The etch step (*O)3SiF + H2O(g) → (*O)2SiF(OH) + *OH (H2O breaking the Si-O back bond) on α-cristobalite SiO$_{2}$(101) with 4.9 NH$_{2}$ per nm² (periodic slab with a lateral area of 1.63 nm²) was studied in HSE06-D3(BJ)//r²SCAN+rVV10 with a ωB97M-V cluster correction (remark: r2SCAN+rVV10 missed its lab check on barriers; the surface is metastable, as it has a lower form), where its E$_{a}$ (from the adsorbed state) equals 1.52 eV, its barrier height relative to the separated reactants equals 1.03 eV and its backward activation energy E$_{a}$,b equals 1.16 eV.
The etch step (*Ge)(*GeH)Ge(OH)2 + H2O(g) + NH3(g) → (*Ge)Ge(OH)3 + *GeH2 + NH3(g) (H2O breaking the Ge-Ge chain bond, with NH3 as the proton's relay; once the site has reacted with 1 H2O) on Ge(110), with one H on each top Ge atom (1.36 nm² cell) was studied in r²SCAN+rVV10 (remark: this method missed its lab check on barriers), where its E$_{a}$ (from the adsorbed state) equals 1.65 eV, its barrier height relative to the separated reactants equals 0.64 eV and its backward activation energy E$_{a}$,b (adsorbed products as reference) equals 0.41 eV.
Within rev-vdW-DF2//r²SCAN+rVV10, the etch step (*N)2SiF2 + HCl(g) → (*N)SiClF2 + *NH (HCl breaking the Si-N back bond; once the site has reacted with 1 HF; the site also has a dative bond to *NH2) on β-Si3N4(0001) with 6.0 NH2 and 6.0 NH per nm² (1.50 nm² cell) (remark: r2SCAN+rVV10 missed its lab check on barriers; a higher saddle may lie on the way; a lower path may exist) is found to have an E$_{a}$ from the adsorbed state of 2.95 eV, a TS energy relative to separated reactants of 1.97 eV and an activation barrier in the reverse direction of 1.77 eV.